Calculated properties

At the PBE level, orthorhombic calcium lanthanum boride (CaLaB<sub>8</sub>) (Cmmm) shows a K<sub>0</sub> of 157 GPa.
At the r2SCAN level, hexagonal EuYbGa<sub>4</sub> intermetallic (P-6m2) shows a K<sub>0</sub> of 59 GPa.
According to r2SCAN, orthorhombic LiCu<sub>2</sub>Sn intermetallic (Pmmn) has a K<sub>0</sub> of 82 GPa.
At the r2SCAN+rVV10 level, Bi2CdO2Se2 (P42/nmc) shows a K<sub>0</sub> of 79 GPa.
At the r2SCAN+rVV10 level, monoclinic Ag<sub>2</sub>AuSbTe<sub>3</sub> (Cc) shows a K<sub>0</sub> of 34 GPa.
At the r2SCAN+rVV10 level, monoclinic CoCuH<sub>2</sub>O<sub>4</sub> (Pm) shows a K<sub>0</sub> of 182 GPa.
According to r2SCAN, Fe8Ga2C (Cmmm) has a K<sub>0</sub> of 154 GPa.
According to r2SCAN, orthorhombic CdFO<sub>2</sub>Sb (Pnma) has a K<sub>0</sub> of 64 GPa.
According to r2SCAN, orthorhombic La<sub>2</sub>NiPt intermetallic (Amm2) has a K<sub>0</sub> of 74 GPa.
At the r2SCAN level, trigonal aluminum tungsten oxide (Al<sub>2</sub>WO<sub>6</sub>) (P-31m) shows a K<sub>0</sub> of 270 GPa.
According to r2SCAN, monoclinic barium tetrafluoroborate (C2/m) has a K<sub>0</sub> of 43 GPa.
At the r2SCAN level, tetragonal Li<sub>2</sub>MoAl intermetallic (P4/nmm) shows a K<sub>0</sub> of 30 GPa.
At the r2SCAN level, orthorhombic VPd<sub>2</sub> intermetallic (Immm) (spin polarisation off) shows a K<sub>0</sub> of 214 GPa.
At the r2SCAN level, tetragonal Cs<sub>2</sub>Mg<sub>4</sub>Sb<sub>2</sub>Si (I4/mmm) shows a K<sub>0</sub> of 24 GPa.
At the r2SCAN level, tetragonal lanthanum cobalt nickel phosphide (LaCoNiP<sub>2</sub>) (I-4m2) shows a K<sub>0</sub> of 120 GPa.
According to r2SCAN+rVV10, Tl2HgSiSe4 (I-42m) has a K<sub>0</sub> of 33 GPa.
According to r2SCAN, hexagonal tantalum vanadium germanide (Ta<sub>2</sub>V<sub>3</sub>Ge) (P6<sub>3</sub>/mmc) has a K<sub>0</sub> of 198 GPa.
At the r2SCAN level, tetragonal hafnium silicon selenide (P4/nmm) shows a K<sub>0</sub> of 50 GPa.
According to r2SCAN+U, triclinic CrF<sub>2</sub>O<sub>4</sub>Re (P1) has a K<sub>0</sub> of 40 GPa.
According to r2SCAN, monoclinic sodium lithium niobium oxide (Na<sub>2</sub>LiNbO<sub>4</sub>) (Pc) has a K<sub>0</sub> of 50 GPa.
According to r2SCAN, CuScS2 (P3m1) has a K<sub>0</sub> of 91 GPa.
According to r2SCAN, cubic BrF<sub>6</sub>Li (Fm-3m) has a K<sub>0</sub> of 31 GPa.
According to r2SCAN, orthorhombic europium ruthenium rhodium boride (Eu<sub>2</sub>RuRh<sub>4</sub>B<sub>4</sub>) (Fmmm) has a K<sub>0</sub> of 179 GPa.
At the r2SCAN level, AlB2-type titanium diboride (spin polarisation off) shows a K<sub>0</sub> of 261 GPa. Measurements on TiB2 (hexagonal, P6/mmm) find a bulk modulus of 256 GPa (from single-crystal elastic constants).
At the r2SCAN level, hexagonal strontium platinum arsenide (SrPtAs) (P6<sub>3</sub>/mmc) shows a K<sub>0</sub> of 81 GPa.
According to r2SCAN+rVV10, RbCuTiTe3 (P21/m) has a K<sub>0</sub> of 28 GPa.
At the PBE level, rhombohedral beryllium tin oxide (BeSnO<sub>3</sub>) (R-3c) shows a K<sub>0</sub> of 181 GPa.
At the r2SCAN level, rhombohedral Ta<sub>3</sub>VCoOs<sub>3</sub> intermetallic (R-3m) shows a K<sub>0</sub> of 270 GPa.
At the PBE level, rhombohedral B<sub>3</sub>O<sub>6</sub>Tm (R3) shows a K<sub>0</sub> of 163 GPa.
According to r2SCAN, cubic CrGa<sub>4</sub> intermetallic (Im-3m) has a K<sub>0</sub> of 101 GPa.
At the r2SCAN level, tetragonal protactinium oxide (Pa<sub>2</sub>O) (I4<sub>1</sub>/amd) shows a K<sub>0</sub> of 136 GPa.
According to r2SCAN, LaCoSi (I41md) has a K<sub>0</sub> of 63 GPa.